| Formula | Space group | Method | Result |
|---|---|---|---|
| MoFeLi2O4 | I-4m2, No. 119 | r2SCAN+U | calculated density 5.07 g cm⁻³; decomposition energy (negative if stable) 11 meV/atom |
| ScAs3S6 | P21 | r2SCAN+rVV10 | calculated density 3.16 g cm⁻³; decomposition energy (negative if stable) 81 meV/atom; cohesive energy 3.79 eV per atom |
| ZnRhYSi | P212121, No. 19 | r²SCAN | calculated density 6.87 g cm⁻³; decomposition energy (negative if stable) 149 meV/atom; cohesive energy 4.69 eV per atom; DOS at the Fermi level 0.43 per eV per atom |
| AgSc3 | I4/mcm, No. 140 | r²SCAN | calculated density 4.55 g cm⁻³; cohesive energy 3.87 eV per atom; DOS at the Fermi level 0.247 per eV per atom |
| PdRuFe2P4 | P63/mmc, No. 194 | r2SCAN+rVV10 | calculated density 6.98 g cm⁻³; decomposition energy (negative if stable) 393 meV/atom; cohesive energy 4.56 eV per atom; DOS at the Fermi level 0.44 per eV per atom |
| Ni4Pd | Immm | r2SCAN+rVV10 | calculated density 9.95 g cm⁻³; decomposition energy (negative if stable) 43 meV/atom; cohesive energy 4.78 eV per atom; DOS at the Fermi level 1.19 per eV per atom |
| Ni8HgO9 | R-3m, No. 166 | r2SCAN+U | calculated density 7.61 g cm⁻³; decomposition energy (negative if stable) 15 meV/atom |
| Rh2ZrS5 | P-1 | r2SCAN+rVV10 | calculated density 5.04 g cm⁻³; decomposition energy (negative if stable) 148 meV/atom; cohesive energy 5.06 eV per atom |
| AlBe2PN4 | Pnma, No. 62 | r²SCAN | calculated density 3.19 g cm⁻³; decomposition energy (negative if stable) 49 meV/atom; cohesive energy 5.47 eV per atom |
| Nb8Ta7CrS8 | P4mm, No. 99 | r2SCAN+rVV10 | calculated density 9.58 g cm⁻³; decomposition energy (negative if stable) 52 meV/atom; cohesive energy 6.61 eV per atom; DOS at the Fermi level 0.59 per eV per atom |
| WHfO5 | P-1, No. 2 | r²SCAN | calculated density 8.09 g cm⁻³; decomposition energy (negative if stable) 18 meV/atom; cohesive energy 7.01 eV per atom |
| FeLa2Te4 | I-4m2, No. 119 | r2SCAN+rVV10 | calculated density 6.00 g cm⁻³; decomposition energy (negative if stable) 131 meV/atom; cohesive energy 4.62 eV per atom; DOS at the Fermi level 0.31 per eV per atom |